We ran r²SCAN+rVV10//rev-vdW-DF2 on the reaction TiF4* → TiF3* + F* on Al-terminated γ-TiAl(110) precovered with 8.8 H per nm² (cell cross-section 1.37 nm^2) (remark: the same calculation in rev-vdW-DF2 missed its lab check on clean surfaces' barriers; the slab's lower magnetic state isn't used) and found that its activation energy from the adsorbed reactant is 1.34 eV, its TS energy vs. gas-phase reactant is -1.50 eV and its change in apparent activation energy relative to the clean surface, both measured from the gas phase is 0.15 eV.
When the reaction Cu(CH3C(O)CHC(CH2)O)(P(CH3)3)* → Cu(P(CH3)3)* + CH3C(O)CHC(CH2)O* on Al/Cu-terminated η2-CuAl(001) (axes b < c < a) is calculated with r²SCAN+rVV10//rev-vdW-DF2 (remark: the same calculation in rev-vdW-DF2 missed its lab check; a bond is so stretched that an adsorbate may be little more than its pieces), the activation energy from the adsorbed reactant is 0.20 eV.